Computed values

Within r2SCAN meta-GGA, Co3Fe2Mn(10-13) in P-3m1 is found to have a work function of 4.5 eV.